Heusler FeCo2Ga, (001) biaxial strain, ε_∥ = +1.6%, ε_⊥ = 0 by PBEsol+DMFT → largest long-lived d-shell local moment in the paramagnetic state 2.612 μ_B, maximum instantaneous local moment of a d shell 2.810 μ_B
Ta2Co in I4/mcm, ε_[110] = +1.5%, uniaxial by PBEsol+DMFT → largest long-lived d-shell local moment in the paramagnetic state 0.075 μ_B, maximum instantaneous local moment of a d shell 1.436 μ_B, m*/m_band 1.078
Ba3CaRu2Se9 in P-3m1 by PBEsol+DMFT → largest long-lived d-shell local moment in the paramagnetic state 0.228 μ_B, maximum instantaneous local moment of a d shell 1.482 μ_B, m*/m_band 1.077
Ni6ZnCd in P-6m2 by PBEsol+DMFT → largest long-lived d-shell local moment in the paramagnetic state 0.250 μ_B, maximum instantaneous local moment of a d shell 0.992 μ_B, m*/m_band 2.118
CoNi4Al5 in P3m1, under an applied pressure of 2 GPa by PBEsol+DMFT → largest long-lived d-shell local moment in the paramagnetic state 0.520 μ_B, maximum instantaneous local moment of a d shell 1.499 μ_B, m*/m_band 1.565
Mn3Co5 in Pmm2, biaxial ε_∥ = +4.5%, (001) plane by PBEsol+DMFT → largest long-lived d-shell local moment in the paramagnetic state 1.238 μ_B, maximum instantaneous local moment of a d shell 2.431 μ_B, m*/m_band 2.006
Ti2Te3 in R-3 by PBEsol+DMFT → largest long-lived d-shell local moment in the paramagnetic state 0.315 μ_B, maximum instantaneous local moment of a d shell 1.655 μ_B, m*/m_band 1.295
Co4Al3 in I4/mmm by PBEsol+DMFT → largest long-lived d-shell local moment in the paramagnetic state 0.666 μ_B, maximum instantaneous local moment of a d shell 1.497 μ_B, m*/m_band 2.351
IrNi4 in Immm by PBEsol+DMFT → largest long-lived d-shell local moment in the paramagnetic state 0.284 μ_B, maximum instantaneous local moment of a d shell 1.060 μ_B, m*/m_band 1.808
Zr2CoNi in Amm2 by PBEsol+DMFT → largest long-lived d-shell local moment in the paramagnetic state 0.107 μ_B, maximum instantaneous local moment of a d shell 1.433 μ_B, m*/m_band 1.115
Ru4CuAl3 in P4/mmm by PBEsol+DMFT → largest long-lived d-shell local moment in the paramagnetic state 0.197 μ_B, maximum instantaneous local moment of a d shell 1.455 μ_B, m*/m_band 1.248
CaCoC in P4/nmm by PBEsol+DMFT → largest long-lived d-shell local moment in the paramagnetic state 0.048 μ_B, maximum instantaneous local moment of a d shell 1.423 μ_B, m*/m_band 1.102
tetragonal TiIr by PBEsol+DMFT → largest long-lived d-shell local moment in the paramagnetic state 0.148 μ_B, maximum instantaneous local moment of a d shell 1.574 μ_B, m*/m_band 1.124
Fe5PtNi6 in Immm by PBEsol+DMFT → largest long-lived d-shell local moment in the paramagnetic state 2.324 μ_B, maximum instantaneous local moment of a d shell 2.632 μ_B
alpha-TiPt, biaxial ε_∥ = +2%, (100) plane by PBEsol+DMFT → largest long-lived d-shell local moment in the paramagnetic state 0.241 μ_B, maximum instantaneous local moment of a d shell 1.619 μ_B, m*/m_band 1.220
Ca2NiAu3Ga4 in P-4m2, +3.6% biaxial strain in the (100) plane by PBEsol+DMFT → largest long-lived d-shell local moment in the paramagnetic state 0.108 μ_B, maximum instantaneous local moment of a d shell 0.968 μ_B, m*/m_band 1.102
Pd5Cu2Sb in I4/mmm by PBEsol+DMFT → largest long-lived d-shell local moment in the paramagnetic state 0.020 μ_B, maximum instantaneous local moment of a d shell 0.664 μ_B, m*/m_band 1.028
Co4Al3Si in P4/mmm by PBEsol+DMFT → largest long-lived d-shell local moment in the paramagnetic state 0.249 μ_B, maximum instantaneous local moment of a d shell 1.324 μ_B, m*/m_band 1.488
TiWCSi in R3m, lattice fixed to that of ZrWCSi by PBEsol+DMFT → largest long-lived d-shell local moment in the paramagnetic state 0.106 μ_B, maximum instantaneous local moment of a d shell 1.565 μ_B, m*/m_band 1.065
NiFe in P42/mmc, optimization started from an orthorhombic Pmmm cell by PBEsol+DMFT → largest long-lived d-shell local moment in the paramagnetic state 2.204 μ_B, maximum instantaneous local moment of a d shell 2.565 μ_B
double perovskite Ba2NiMoO6 by PBEsol+DMFT → largest long-lived d-shell local moment in the paramagnetic state 1.865 μ_B, maximum instantaneous local moment of a d shell 1.910 μ_B
Au5Ni2 in I4/mmm, under an applied pressure of 2 GPa by PBEsol+DMFT → largest long-lived d-shell local moment in the paramagnetic state 0.359 μ_B, maximum instantaneous local moment of a d shell 1.025 μ_B, m*/m_band 2.101
VTi2Si2C5 in P3m1, lattice fixed to that of NbTi2Si2C5 by PBEsol+DMFT → largest long-lived d-shell local moment in the paramagnetic state 0.429 μ_B, maximum instantaneous local moment of a d shell 1.724 μ_B, m*/m_band 1.235
CaCrF6 in Fm-3m, on the lattice of CaTiF6 by PBEsol+DMFT → largest long-lived d-shell local moment in the paramagnetic state 1.958 μ_B, maximum instantaneous local moment of a d shell 2.196 μ_B